According to HSE06, CdZn5S6 (R3) (+4.5% uniaxial strain along [11-20], other dimensions held) has a calculated VBM–CBM gap of 2.8 eV.
At the PBEsol level, Cd3PdGa3Sn2 (P-62m) shows a theoretical density of 7.899 g/cm3, a mean nearest-neighbour distance of 2.739 angstrom, a unit-cell parameter a of 7.553 angstrom, a lattice parameter c of 3.788 angstrom and a mean first-shell distance at the Cd site of 2.771 angstrom.
At the v2-sregTM level, Ba4TiRuO8 (Cmmm) (-1.5% uniaxial strain along [010]) shows a magnetic moment of 0.1 Bohr magnetons per atom.
At the mBJ level, Cs2MgCdAg2S4 (C222) shows a photon energy at which the absorption coefficient reaches 10 μm⁻¹ of 4.122 eV, an optical reflectance for 589 nm light of 12.38 %, a real refractive index (589 nm) of 2.085, an Im(ñ) at 589 nm of 0.000, a real refractive index (193 nm) of 1.972 and an Im(ñ) at 193 nm of 1.192.
According to PBEsol, Zr2TaMn3 (P4/mmm) (+0.8% uniaxial strain along [001]) (remark: doubtful) has a spin polarization around the Fermi energy of -29.06 %.
According to HSE06+D3(BJ), HfBr2I2 (Cmmm) has a calculated direct band gap of 1.996 eV.
According to MACE-MPA-0 (machine-learned potential), V3Cr3Ge2 (R32) has an arithmetic mean of the Voigt and Reuss shear moduli of 110.9 GPa, an isotropic Young's modulus in the Voigt–Reuss–Hill (VRH) scheme of 280.8 GPa, a C11 of 340.7 GPa, a C12 of 121.8 GPa, a C13 of 134.2 GPa and a C33 of 337.8 GPa.
According to r²SCAN, In2SnS (I-42d) (+1.5% biaxial strain in the (001) plane) has a unit-cell parameter a of 6.328 angstrom, a lattice parameter c of 12.58 angstrom, a theoretical density of 5.018 g/cm3, a mean nearest-neighbour distance of 2.706 angstrom, a distance from tin to the closest atom in its first coordination shell of 2.794 angstrom and a distance from tin to the furthest atom in its first coordination sphere of 2.794 angstrom.
At the r²SCAN level, Pb4GaTaO8 (Cmmm) shows a conduction-band effective mass of 0.37 mₑ.
At the rev-vdW-DF2 level, MoGe3S4Se4 (P3m1) shows a volume of 21 Å^3/atom.
At the r²SCAN level, GaAl6NAs6 (Cm) (+2.4% uniaxial strain along [100], other dimensions held) shows a reciprocal of the direction-averaged inverse hole effective mass of 0.367 mₑ, an E(ε) − E(0) of 4.588 meV atom⁻¹ and a uniaxial tensile stress (negative in compression) of 2.960 GPa.
According to LAK, CsGa6 (Pm-3m) has a density of states N(E) averaged over approximately EF ± 0.2 eV of 0.398 states/eV per atom.
According to PBEsol, IrNi5 (Cmmm) (remark: doubtful) has a density of states N(E) averaged over approximately EF ± 0.2 eV of 1.741 states/eV per atom and a spin polarization around the Fermi energy of -31.73 %.
According to r2SCAN+D3(BJ), osmium tetrachloride (Cmmm) has a largest local magnetic moment (spin contribution) of 1.422 μ_B.
According to PBEsol, HfTaGe (P4/nmm) (at 5 GPa) has a density of states N(E) averaged over approximately EF ± 0.2 eV of 0.346 states/eV per atom.
At the r2SCAN+rVV10 level, ThSi2-type yttrium disilicide (I41/amd) (+1% biaxial strain in the (110) plane) shows a calculated VBM–CBM gap of 0.0 eV. Experimentally, unstrained YSi2 (phase not stated) has a band gap of 0 eV (metallic, no gap).